First-principles data

formula & space group & case & method & result \\
\hline
Hg2Be3Se3Te2 & #8 & -2% uniaxial strain along [010] & hybrid DFT (HSE06) & volume per atom 23 Å3/atom \\
MnHgTe2 & #166 & spins up-up-down-down & DFT (PBEsol) & D(E) averaged from about 0.4 eV below to about 0.4 eV above EF 0.598 states/eV per atom; highest spin moment of any atom 2.965 μ_B \\
Na3Mn2BiO6 & C2 & +2.25% biaxial strain in the (001) plane & DFT (PBEsol) & net magnetic moment μ 0.0 μB/atom \\
K5PdAgO2 & #123 & +2% uniaxial strain along [001] & DFT (PBEsol) & volume per atom 29 Å3/atom \\